First-principles data

Mg$_{2}$SiGeO$_{6}$ in C2/m, no. 12 (periodic 1/1 multilayer) was studied in r²SCAN, where its enthalpy of formation equals -2.56 eV per atom.
rhombohedral BiInAs₂ in R3m, #160 was studied in RPA@r²SCAN (remark: doubtful: it includes the strain energy of another functional's geometry), where its enthalpy of formation equals 0.05 eV per atom.
Rb$_{2}$Pt$_{3}$Se$_{2}$S$_{2}$ in Fmm2, no. 42 (periodic 1/1 multilayer) was studied in optB88-vdW, where its enthalpy of formation equals -0.82 eV per atom.
Within GGA-PBEsol, VMo$_{2}$Si$_{3}$C$_{6}$ in P3m1, no. 156 is found to have an enthalpy of formation of 0.18 eV per atom.
2H delafossite AuAlO$_{2}$ was studied in MACE-MPA-0 (machine-learned potential), where its enthalpy of formation equals -1.72 eV per atom.
Within HSE, AgHgGa2O4 in P-6m2 (remark: doubtful: it includes the strain energy of another functional's geometry) is found to have an enthalpy of formation of -1.23 eV per atom.
Mg5Cd5Y2 in Pmmm (1 + 1 superlattice) was studied in r²SCAN, where its enthalpy of formation equals -0.19 eV per atom.
YTaN$_{2}$ in P6$_{3}$/mmc, no. 194 was studied in TM (remark: doubtful: it includes the strain energy of another functional's geometry), where its enthalpy of formation equals -1.56 eV per atom.